Computed values

LAK on r2SCAN geometries predicts that a Zn atom (bonded to 4 O; 3.49 Å from the defect) at an O vacancy holding two H (charge +2; as one H on metal and a hydroxyl; the missing O was bonded to 2 In, 1 Ga and 1 Zn; nearest metals Ga at 1.9 Å, In at 2.2 Å, In at 2.6 Å, Zn at 2.6 Å and Zn at 3.5 Å) in a-InGaZnO4 at a low density of 4.75 g/cm³ (remark: such values missed their lab check; a learned potential made the glass; the sign means little, as η is near 1) has a QCC C_Q for Zn-67 of -18.2 MHz.

scalar-relativistic Hartree-Fock predicts that a single gas-phase pair of neutral Li and Mg atoms (lowest electronic state found, relative to the separate atoms) (remark: not checked against measurements) has an interatomic potential at 0.25 Å of 587.9 eV, an interatomic potential at 0.3 Å of 413.9 eV, an interatomic potential at 0.35 Å of 310.3 eV, an interatomic potential at 0.4 Å of 241.5 eV, an interatomic potential at 0.45 Å of 187.9 eV and an interatomic potential at 0.5 Å of 145.2 eV.

r2SCAN+rVV10 gives Sr and Ti co-doped wurtzite AlN (12.5% and 12.5% of cation sites, respectively) (stress-free, one quasi-random Al36Sr6Ti6N48 cell) an open-circuit longitudinal sound velocity along the c axis of 8.99 km/s.

optB88-vdW on rev-vdW-DF2 geometries gives an ordered monolayer of the phosphonic acid C8H19O3P (R-PO(OH)2 → RPO3* + H2, R = octyl) on bare Cu(111) substrate (3.64 molecules per nm², 1 per cell) (remark: not checked against measurements) a per-molecule reaction energy ΔEr (from the uncoated surface and gaseous reactant, ΔEr < 0 favorable) of -1.24 eV.

transition-state theory on r2SCAN+rVV10 gives the etch step (*Ge)2GeCl2 + Cl2(g) → (*Ge)GeCl3 + *GeCl (Cl2 breaking the Ge-Ge back bond; once the site has reacted with 1 Cl2) on Si0.5Ge0.5(100)-2×1 capped with one Cl per dimer atom (at a site where one Ge atom starts bonded to Cl at 2.14, Cl at 2.25, Ge at 2.43, Ge at 2.53 Å, 1.22 nm² cell) (remark: this method missed its lab check on barriers; a lower path may exist; includes the strain of a crowded layer; one random arrangement of the alloy) a log10 r (r in s⁻¹ per free site) from the gas phase at 1 Torr, 25 °C of -3.2, a log10 r (r in s⁻¹ per free site) from the gas phase at 1 Torr, 250 °C of -0.8, a log10 r (r in s⁻¹ per free site) from the gas phase at 1 Torr, 600 °C of 0.6, a log10 of the unimolecular rate constant in s⁻¹ at 25 °C, adsorbed state to transition state of 3.9 and a log10 of the unimolecular rate constant in s⁻¹ at 250 °C, adsorbed state to transition state of 7.2.

PBEsol predicts that monoclinic P21/c HfO2 doped with 9.38% Si on the cation sites (stress-free, one quasi-random Hf29Si3O64 cell) (remark: not checked against measurements; the polar phase is strongly distorted; the monoclinic phase is strongly distorted) has a ΔE vs. Pca2_1 of -45.9 meV per formula unit.

r2SCAN with HSE06 band edges gives Ti_Zr in ferroelectric orthorhombic ZrO2 (with the pure elements as reservoirs) (remark: not checked against measurements) a ΔHf (EF = E_VBM + Eg/2) of 1.76 eV and an equilibrium charge state for a mid-gap Fermi level of 0.00 e.

LAK on r2SCAN geometries predicts that an O atom (bonded to 3 Ga at 1.79 to 2.22 Å) in a-Ga-Zn-O (cation ratio Ga:Zn = 5:1) (defect-free, quenched sample 1) (remark: such values missed their lab check; a learned potential made the glass) has a C_Q (e²qQ/h) of ¹⁷O of -5.06 MHz.